DFT results

Crystal & Symmetry & System & Method & Result \\
\hline
barium strontium arsenide (Ba$_2$SrAs$_2$) & P2$_1$/c & - & r²SCAN+rVV10 & density 4.18 g/cm³; formation energy ΔE$_{cp}$ relative to the most competing phases 65 meV atom⁻¹; cohesive energy E$_c$ 3.79 eV atom⁻¹ \\
lutetium nickel silicide (LuNiSi$_2$) & Cmcm & (1 3 1) surface, ISPIN = 1 & r2SCAN meta-GGA & surface energy γ 1.46 J/m2 \\